1. Sc4As2PSe (P4/mmm): HISS bulk modulus 100 GPa
2. CdSr2O3 (I4/mmm): r2SCAN bulk modulus 101 GPa
3. Sr2CN2H2 (P-3m1): AM05 bulk modulus 48 GPa
4. Zn2Pb2As3P (C2): PET-OMat-S (machine-learned potential) bulk modulus 49 GPa
5. Ga2In2As3Sb (P3m1): PET-OMat-S (machine-learned potential) bulk modulus 48 GPa
6. AlScLu2O6 (C2/m): PBEsol bulk modulus 183 GPa
7. Pb4SnS3Se2 (I4/mmm): PET-MAD-S 1.6 (machine-learned potential) bulk modulus 52 GPa
8. HgCaRb2F6 (Fm-3m): PET-MAD-S 1.6 (machine-learned potential) bulk modulus 56 GPa
9. Rb4CdZnSn2 (C2/m): SG4 bulk modulus 13 GPa
10. KPH (P1): PBEsol bulk modulus 11 GPa
11. Cu3IrSc4 (P4/mmm): HSE06 bulk modulus 105 GPa
12. SrRh2SiGe (P4/nmm): HSE06 bulk modulus 126 GPa